DFT results

rev-vdW-DF2 gives an adjacent Nb-on-W and F-on-Se substitution pair in suspended monolayer 2H-WSe2 a most stable charge state for EF at midgap of 0.00 e.